[r²SCAN+U] Li3CrF6 (R3, #146): share of the positive part of the expansion at 300 K that modes with a negative Grüneisen parameter cancel, by r2SCAN+U = 0.00 %